Computed values

r2SCAN predicts that Si: silicon with 1 As added and 2 Si removed, structure 53f05a has a ΔE vs. initial structure of -1.05 eV.